Calculated properties

Crystal, Symmetry, System, Theory, Result
tetragonal intermetallic TaTi3, I4/mmm, -, DFT (PBEsol), "density of states within about 0.2 eV of the Fermi level 1.592 states/eV per atom; mean Fermi velocity 2.741 10⁵ m/s; Drude plasma energy (mean over directions) 5.344 eV; Drude plasma energy (in the basal plane) 5.045 eV; Drude plasma energy (along c) 5.896 eV; resistivity times mean free path, ρλ (mean over directions) 6.130 10⁻¹⁶ Ω m²"
rhombohedral intermetallic Mg3Zr2, R-3m, "biaxially strained by +3% in the (0001) plane, cell otherwise fixed", LDA (VWN), density of states within about 0.2 eV of the Fermi level 0.724 states/eV per atom